Computed values

1. (10-10)-oriented alpha-Ta2C surface, thickness t = 5.4 Å: r2SCAN ⟨dNN⟩ 2.120 angstrom, vertical distance between the film's topmost and bottommost nuclei 3.994 angstrom, minimum interatomic distance 2.088 angstrom
2. WMoO6 (P4mm), neutral Mo antisite on the W site, 32-atom supercell, referenced to the pure elements: r2SCAN (remark: doubtful) formation enthalpy 0.9 eV
3. WSiC2 (P3m1), (11-20) surface, 9.3 Å film: PBEsol E_surf 2.3 J/m^2
4. PbSnO2 (P21/m), ultrathin sheet, N = 2 layers: rev-vdW-DF2 EA 3.1 eV
5. Bi2Sb2S3Te3 (Cm): HSE06@PBE theoretical bandgap 0.8 eV
6. ZrSSe, ultrathin sheet: r2SCAN theoretical width of the largest electronic gap close to EF 1.124 eV, theoretical HOMO-LUMO energy gap ΔEHL 1.124 eV
7. CdZrSb2 (P3m1), neutral native Sb interstitial, 36-atom supercell, referenced to the pure elements: PBE formation enthalpy 0.7 eV
8. (010)-oriented HfWO4 surface (Cmmm), thickness t = 14.0 Å: r2SCAN (remark: doubtful: it includes the strain energy of another functional's geometry) E_surf 1.0 J/m^2
9. (111)-oriented Mn3Ge surface (Pm-3m), thickness t = 10.4 Å: PBE vacuum work function 4.6 eV
10. (010)-oriented Sc3InN4 surface (C2/m), thickness t = 6.5 Å: PBE E_vac − E_VBM 4.2 eV
11. (11-20)-oriented TiMoN2 surface (P-6m2), thickness t = 8.6 Å: PBEsol vacuum work function 4.1 eV
12. Pd, (001) slab, with a thickness of about 10 Å: PBEsol vacuum work function 5.2 eV
13. MoS2, ultrathin sheet: WC theoretical width of the largest electronic gap close to EF 1.589 eV, theoretical HOMO-LUMO energy gap ΔEHL 1.589 eV
14. (001)-oriented MnP-type NiSi surface (Pnma), thickness t = 11.2 Å: WC density of electronic states g(E) within roughly 0.2 eV on either side of the Fermi level 0.386 states/eV per atom
15. MgZnTe2 (P-4m2): AM05 theoretical width of the largest electronic gap close to EF 1.789 eV, theoretical HOMO-LUMO energy gap ΔEHL 1.789 eV
16. Mg3SSe2 (P3m1): PBE enthalpy of formation -1.3 eV per atom